DFT results

Compound  Symmetry  Case  Functional  Remark  Result
amorphous In-Ga-Zn oxide (In:Ga:Zn = 2:1:2)  -  O atom (neighbours Ga at 1.81 Å (which has 3 O), Zn at 1.97 Å (4 O), In at 2.10 Å (6 O); 3.04 Å from the defect) at an O vacancy (charge +1; the missing O was bonded to 1 In, 1 Ga and 1 Zn; nearest metals Ga at 1.8 Å, Zn at 1.9 Å, In at 2.4 Å, Zn at 3.3 Å and Zn at 3.4 Å)  r²SCAN  not checked against measurements; a learned potential made the glass; this form is never the stable one in HSE06  ¹⁷O isotropic hyperfine coupling constant -35.7 MHz; smallest-magnitude principal value of the ¹⁷O hyperfine tensor -25.6 MHz; intermediate-magnitude principal component of the oxygen-17 hyperfine interaction -26.1 MHz; ¹⁷O HFC tensor principal value of greatest magnitude -55.5 MHz
ZnF2 surface with (110) orientation  -  top Zn atom (originally bonded to 5 F) carrying 1 C2H5 (the surface has 1 F fewer), 1.65 nm² cell  r2SCAN+rVV10  a state may be metastable  QTAIM charge of the Zn atom 1.21 e; Q_Bader(ligands, total) -0.34 e; outward displacement of the Zn atom 0.36 angstrom; shortest Zn–surface bond length 2.10 angstrom; number of remaining Zn–surface bonds 5
gas-phase negative ion formation via e⁻ + SeF3 → SeF2 + F⁻  -  -  r2SCAN-D4//ωB97X-D3(BJ)  not checked against measurements  0 K thermochemical limit for the reaction -0.28 eV
a-InGaZnO4 model prepared by cooling at 3 K/ps  -  O atom (bonded to 2 In and 1 Ga; to 1 In and 1 Ga without the defect; 3.52 Å from the defect) at an O vacancy (charge +2; the missing O was bonded to 2 In, 1 Ga and 1 Zn; nearest metals In at 2.3 Å, Zn at 2.4 Å, In at 2.4 Å, Ga at 2.7 Å and Zn at 3.2 Å)  HSE06 on r2SCAN geometries  such values missed their lab check; a learned potential made the glass  ¹⁷O QCC (C_Q) 5.98 MHz
2H-MoS2  P63/mmc  Sn on S's site  r2SCAN+rVV10  -  net atomic charge of Sn from Bader analysis, defect charge state +1 0.77 e; net atomic charge of Sn from Bader analysis, defect charge state 0 0.62 e; net atomic charge of Sn from Bader analysis, defect charge state -1 0.47 e; net atomic charge of Sn from Bader analysis, defect charge state -2 0.35 e
glassy phosphosilicate network of composition Si32P4O74 with 0.125 P atoms per Si  -  one CO2 molecule, at one cell's bottleneck, centred 2.02 Å from the nearest atom of the undisturbed glass, closest contact C to O 2.46 Å  r2SCAN+rVV10  not checked against measurements; the glass is a bond-switching model; bonds of the glass change; what the saddle joins is unconfirmed; the barrier is only a lower bound for its path  gas permeation barrier, taken as the maximum insertion energy along the easiest path through the glass with respect to the free gas 0.89 eV; E_a for diffusion (highest transition state on the easiest route through the glass vs. the most stable site) 1.43 eV; permeation-barrier zero-point correction ΔE_ZPE 0.05 eV
tetragonal (P42/nmc) Hf0.5Zr0.5O2 with S on 6.25% of the anion sites  -  stress-free, one quasi-random Hf16Zr16O60S4 cell  r2SCAN+rVV10  the tetragonal cell is distorted, and is tetragonal only on average  Born effective charge Z* of Hf (average) 5.27 e; Born effective charge Z* of Zr (average) 5.31 e; Born effective charge Z* of O (average) -2.69 e; Born effective charge Z* of S (average) -1.94 e
amorphous In-Ga oxide (In:Ga = 1:5)  -  O atom (of a hydroxyl; neighbours Ga at 1.86 Å (which has 4 O), Ga at 1.96 Å (5 O); H at 0.982 Å; 0.98 Å from the defect) at interstitial H (charge +1; as a hydroxyl; nearest metals Ga at 2.3 Å, Ga at 2.4 Å, Ga at 2.5 Å, Ga at 2.8 Å and Ga at 3.4 Å)  r²SCAN  not checked against measurements; a learned potential made the glass; includes a lasting rearrangement of the glass; without the cell's charged background, about 0.2 eV higher per unit of positive charge; with the core hole its sign may differ  ΔE_B(O 1s, initial state) with respect to the pristine-film O average 0.64 eV; ΔE_B(O 1s, initial state) with respect to the same site in the defect-free cell 0.43 eV
solid Sn(tBu)Cl3  -  molecular crystal, space group P21/m, 2 formula units per primitive cell  rev-vdW-DF2  this method missed its lab check on differences between like compounds  vibrational zero-point energy of the vapour relative to the solid -1.6 kJ/mol
one Ag atom on free-standing monolayer 1H-MoS2 with two S vacancies, one in each face and as close as they can be, at 4% biaxial tension  -  where it lands, in a periodic sheet of 79 atoms  r2SCAN+rVV10  -  top filled electronic level, measured from the vacuum level on the side where the atom sits -5.43 eV; lowest unoccupied eigenvalue aligned to the electrostatic vacuum potential on the atom's side -4.93 eV
amorphous In-Ga-Zn oxide (In:Ga:Zn = 1:4:1)  -  Ga atom (neighbours O at 1.82, 1.86, 1.86 and 1.92 Å; nearest metal Ga at 3.06 Å; 2.2 Å from the defect) at an O vacancy (charge +2; the missing O was bonded to 3 Ga; nearest metals Ga at 2.0 Å, Ga at 2.1 Å, Ga at 2.2 Å, Ga at 2.9 Å and Ga at 3.5 Å)  r²SCAN  not checked against measurements; a learned potential made the glass; includes a lasting rearrangement of the glass; without the cell's charged background, about 0.2 eV higher per unit of positive charge; with the core hole its sign may differ  ΔE_B(Ga 1s, initial state) with respect to the pristine-film Ga average 0.52 eV; ΔE_B(Ga 1s, initial state) with respect to the same site in the defect-free cell 0.85 eV
N dangling bond (backed by three Ga) with added H near the interface of SiO2 on the polar faces of Al0.25Ga0.75N  -  1.1 Å into the Al0.25Ga0.75N from interface 2, the N face, (000-1), of Al0.25Ga0.75N against SiO2  HSE06  one site in one model; this method missed its lab check  A_iso(17O) of the atom with the highest spin population, q = +1 -48.6 MHz